Simulation summary

Within r2SCAN, α-Ge$_{3}$N$_{4}$ is found to have a net moment of 0.00 μB per atom.